Simulation summary

According to PBEsol ΔSCF on r²SCAN+rVV10 geometries, a surface Al atom (bonded to 3 N, and to C of the adsorbate; 0.1 Å above the adsorbate-free surface's top heavy atom) beside the adsorbed product of the step ZnEt2 → ZnEt* + Et* on clean (10-10)-oriented AlN surface (coverage = 1.08/nm2) (remark: its lab check passed, but had no case like this; the product may have lower forms) has an Al 2p3/2 binding energy shift relative to the substrate peak of 0.00 eV.